At the DFT (r2SCAN) level, a 2D sheet of CoMn2O6 shows a largest single-site spin moment (m_max) of 2.691 Bohr magnetons.

According to r2SCAN+D3(BJ), a 2D sheet of Pd2GeO6 [#12] (1 layer thick) has a formation enthalpy of -0.8 eV atom⁻¹.

At the DFT (PBEsol) level, a slab cut parallel to the (001) plane of Bi2SnBa (thickness ≈ 9 Å, indices referred to the ordered cell) shows a lattice parameter a of 4.827 angstrom, a length of lattice vector b of 12.32 angstrom, an average nearest-neighbour interatomic distance of 3.166 angstrom and a geometric thickness (center to center of the outermost atoms) of 7.771 angstrom.

According to MS2, an arsenic dopant on a tungsten site in D019 Ir3W (on 1 of 6 sublattice sites) (remark: doubtful: it includes the strain energy of another functional's geometry) has a substitutional energy of 2.1 eV.